Calculated properties

## perovskite SrZrO3 with 1 substitutional Ga_Zr and 1 interstitial H in 8 formula units, lowest arrangement found, stress-free, space group P1
r²SCAN+rVV10 results
remark: not checked against measurements
largest displacement of O from its ideal site: 0.49 Å
mean bond length of H: 0.982 Å
shortest bond of H: 0.982 Å
effective coordination number of H: 1